Simulation summary

crystal & space group & case & method & result \\
\hline
WOSCl & No. 5 & - & DFT (r2SCAN) & ferroelectric double-well depth 3.2 meV/atom; polarization switching barrier 3.2 meV/atom \\
K3TbCl6 & No. 146 & - & DFT (r2SCAN) & high-frequency relative permittivity 2.36; wavenumber of the lowest optical phonon at the Γ point 62 1/cm; ω_max(Γ) with LO–TO splitting 267 1/cm; mean infrared-active phonon frequency 109 1/cm \\
Na2P2O3S3 & No. 1 & gap: G0W0 & the Bethe-Salpeter equation (on r2SCAN's bands) & Eb^BSE (lowest singlet exciton) 1.857 eV; first bright exciton energy above S1 417 meV; total oscillator strength of the lowest bright exciton 0.15 per nm³; oscillator strength f of the lowest-energy bright exciton, maximized over light polarization 0.5 per nm³; singlet–triplet energy gap ΔEST 486.7 meV \\
CsSnBr2Cl & No. 26 & - & r2SCAN+rVV10 & formation energy per atom -1.47 eV/atom \\